| Formula | Symmetry | System | Functional | Quadrupole coupling eQVzz/h of ²⁷Al [MHz] | Net spin on the atom (in its Voronoi cell) [electrons] |
|---|---|---|---|---|---|
| wurtzite aluminum nitride | P6₃mc, no. 186 | Zn–Mg defect pair (Zn_Al–Mg_Al), charge -1, spin 1/2, about Cs symmetry, nucleus: Al with 4 N at 1.86 to 1.90 Å, 1.86 Å from the atom with the most spin, mean of 2 alike | PBEsol on HSE06 geometries | 3.32 | 0.001 |
| corundum (alumina) | - | Y–Cl defect pair (Y_Al–Cl_O), charge +2, spin 1/2, about C1 symmetry, nucleus: Al with 6 O at 1.84 to 1.98 Å, 1.87 Å from the atom with the most spin | r²SCAN on HSE06 geometries | -1.98 | -0.006 |